DFT results

## Cl6PtS2 in P-1, at 8 GPa
optB88-vdW results
average volume per atom: 20.0 Å³/atom

## Rb2S4ScY in P2/m
vdW-DF2 results
remark: doubtful
average electron effective mass: 0.80 m0